Task: estimate the PET-OMat-S (machine-learned potential) result for CdIn4P4S in R3m (under biaxial strain of +2% in the (0001) plane, other dimensions fixed).
Answer: strain energy Es 8.598 meV atom⁻¹ and average in-plane stress (tensile positive) 2.488 GPa

Task: estimate the LDA result for rocksalt YN in Fm-3m (ε_[001] = +2%, uniaxial).
Answer: strain energy Es 5.529 meV atom⁻¹ and σ_uniaxial (tensile > 0) 6.108 GPa